First-principles data

We ran r2SCAN+U on monoclinic MoSn3F9 (Cc) and found that its Sn 5s PDOS per atom integrated over occupied states is 1.7, its occupied Sn 5s band center relative to the valence band maximum is -3.60 eV, its Sn 5p PDOS per atom integrated over occupied states is 0.9, its occupied Sn 5p band center relative to the valence band maximum is -3.70 eV, its Mo 4d PDOS per atom integrated over occupied states is 3.8 and its occupied Mo 4d band center relative to the valence band maximum is -2.35 eV.
When Sr2LaNpP4 (P2/m) is calculated with r2SCAN+rVV10, the P 3p PDOS per atom integrated over occupied states is 4.1 and the occupied P 3p band center relative to the Fermi level is -1.61 eV.
We ran r2SCAN on orthorhombic Hf5Ge2Sb2 (Cmce) and found that its Sb 5s PDOS per atom integrated over occupied states is 1.4, its occupied Sb 5s band center relative to the Fermi level is -10.50 eV, its Sb 5p PDOS per atom integrated over occupied states is 3.6 and its occupied Sb 5p band center relative to the Fermi level is -3.79 eV.
When trigonal InMgRbBr6 (P-31c) is calculated with r2SCAN+rVV10, the Rb 4p PDOS per atom integrated over occupied states is 6.0, the occupied Rb 4p band center relative to the valence band maximum is -8.91 eV, the In 5s PDOS per atom integrated over occupied states is 0.9, the occupied In 5s band center relative to the valence band maximum is -5.35 eV, the In 5p PDOS per atom integrated over occupied states is 1.5 and the Br 4p PDOS per atom integrated over occupied states is 5.5.
We ran r2SCAN on monoclinic W2Ti4C3S3 (C2/c) and found that its S 3p PDOS per atom integrated over occupied states is 4.6 and its occupied S 3p band center relative to the Fermi level is -5.62 eV.
We ran r2SCAN on La4Ni2GaGe4 (C2/m) and found that its La 5d PDOS per atom integrated over occupied states is 2.2, its occupied La 5d band center relative to the Fermi level is -2.25 eV, its La 4f PDOS per atom integrated over occupied states is 0.2, its occupied La 4f band center relative to the Fermi level is -1.50 eV, its Ni 3d PDOS per atom integrated over occupied states is 8.8 and its occupied Ni 3d band center relative to the Fermi level is -1.85 eV.
We ran r2SCAN on monoclinic SnInCa2 (P2_1/m) and found that its Sn 5p PDOS per atom integrated over occupied states is 3.7 and its occupied Sn 5p band center relative to the Fermi level is -1.81 eV.
We ran r2SCAN on monoclinic W3Lu2O12 (C2/c) and found that its Lu 5d PDOS per atom integrated over occupied states is 1.1, its occupied Lu 5d band center relative to the valence band maximum is -3.12 eV, its Lu 4f PDOS per atom integrated over occupied states is 14, its occupied Lu 4f band center relative to the valence band maximum is -1.66 eV, its W 5d PDOS per atom integrated over occupied states is 3.1 and its occupied W 5d band center relative to the valence band maximum is -3.92 eV.